Calculated properties

| crystal | symmetry | method | Zr 4d contribution to N(EF) in states per eV per Zr atom | Ni 3d contribution to N(EF) in states per eV per Ni atom | Al 3p contribution to N(EF) in states per eV per Al atom |
|---|---|---|---|---|---|
| Zr6Ni16Al7 | Fm-3m | DFT-r2SCAN | 0.85 | 0.60 | 0.43 |